DFT results

At the harmonic transition-state theory on RPBE//rev-vdW-DF2 level, CH3CH2I(ads) → CH3CHI(ads) + H(ads) on chd-precovered (1.9 nm⁻²) Ru(0001) (1.59 nm² cell, chd: 1,3-cyclohexadiene) (remark: any barrier to entering the layer is left out; only an estimate, as no saddle converged; further bonds break past the saddle) shows a log10 of the reaction probability per collision from the gas (300 °C, if the layer doesn't block it) of -16.1. According to harmonic transition-state theory on rev-vdW-DF2, the reaction TaBr5* → TaBr4* + Br* on Si-terminated TaSi2(10-12) precovered with 3.9 N(CH3)2 per nm² (1.53 nm² cell) (remark: this method missed its lab check on clean surfaces' barriers; the surface itself rearranges; may be too fast, as any rise to the separated fragments isn't counted) has a log10 of the reaction probability per collision from the gas (300 °C, if the layer doesn't block it) of -4.3.